1. Fm-3m Pt(111) on R-3c Al2O3(0001): r²SCAN+rVV10 with HSE06 band edges (remark: this method failed a lab check: a barrier's change between two metals on one substrate) n-type barrier height 4.92 eV, p-type barrier height 3.28 eV
2. junction between Al$_{x}$Ga$_{1-x}$N (x = 0.375) and Al$_{x}$Ga$_{1-x}$N (x = 0.625), (10$\bar{1}$0) orientation, at the in-plane lattice constant of AlN: HSE06 + spin-orbit coupling (remark: this method failed a lab check: barrier for holes) VBO (first layer − the second layer) 0.220 eV
3. Sb$_{2}$TeSe$_{2}$ (0001) (R3m)/molybdenum ditelluride (0001) (P6$_{3}$/mmc), coincidence cell 2: r²SCAN+rVV10 interface separation energy 0.290 J/m2, minimum distance across the interface d$_{min}$ 3.78 angstrom
4. strontium fluoride (111) (Fm$\bar{3}$m)/Cu$_{3}$AsS$_{4}$ (010) (Pmn2$_{1}$): r²SCAN+rVV10 interface separation energy 0.321 J/m2, minimum distance across the interface d$_{min}$ 2.10 angstrom, interface dipole Δ -0.371 eV
5. cobalt disilicide contact on germanium (110): r²SCAN with HSE06 band edges n-type barrier height 0.591 eV, p-type barrier height 0.0621 eV
6. calcium hydride (001) (Pnma)/tin dioxide (101) (P4$_{2}$/mnm) interface: r²SCAN+rVV10 with HSE06 band edges VBO (film − the substrate) 0.834 eV, CBO (film − the substrate) 2.11 eV
7. beryllium sulfide (110) (F$\bar{4}$3m)/indium phosphide (110) (F$\bar{4}$3m): r²SCAN+rVV10 interface separation energy 0.290 J/m2, minimum distance across the interface d$_{min}$ 2.28 angstrom, interface dipole Δ 0.444 eV
8. BaAgP (0001) (P6$_{3}$/mmc)/zinc selenide (111)A (F$\bar{4}$3m): r²SCAN+rVV10 minimum distance across the interface d$_{min}$ 2.25 angstrom
9. indium arsenide (110) (F$\bar{4}$3m)/rubidium hexachlorotellurate (110) (Fm$\bar{3}$m) interface: r²SCAN+rVV10 with HSE06 band edges VBO (film − the substrate) 2.25 eV, CBO (film − the substrate) -0.531 eV
10. junction between cadmium selenide and aluminum antimonide, (110) orientation, at the in-plane lattice constant of GaSb: HSE06 + spin-orbit coupling VBO (first layer − the second layer) -1.24 eV, computed E$_{g}$(first layer) 1.39 eV, computed E$_{g}$(second layer) 1.43 eV
11. lanthanum fluoride selenide (10$\bar{1}$0) (P6$_{3}$/mmc)/scandium oxysulfide (0001) (P6$_{3}$/mmc): r²SCAN+rVV10 interface separation energy 0.551 J/m2, minimum distance across the interface d$_{min}$ 2.02 angstrom, interface dipole Δ 0.00104 eV
12. Fm-3m Au(111) on F-43m BN(110): r²SCAN+rVV10 minimum distance across the interface d$_{min}$ 2.78 angstrom, interface dipole Δ 0.869 eV
13. junction between β-(Al$_{x}$In$_{1-x}$)$_{2}$O$_{3}$ (x = 0.75) and β-Al$_{x}$In$_{1-x}$GaO$_{3}$ (x = 0.75), ($\bar{2}$01) orientation, at the in-plane lattice constant of β-Al$_{1.5}$In$_{0.5}$O$_{3}$: a dielectric-dependent hybrid + spin-orbit coupling (remark: this method failed a lab check: barrier for holes) VBO (first layer − the second layer) -0.112 eV
14. Fm-3m Ac(111) on P63/mmc InSe(0001): r²SCAN+rVV10 (remark: this method failed a lab check: work of separation) interface separation energy 1.75 J/m2
15. Y$_{4}$HfN$_{5}$ (#79): r2SCAN volume 13.9 Å^3/atom
16. zinc metagermanate (0001) (R$\bar{3}$)/molybdenum disulfide (0001) (R3m) interface: r²SCAN+rVV10 with HSE06 band edges VBO (film − the substrate) -1.17 eV, CBO (film − the substrate) 1.88 eV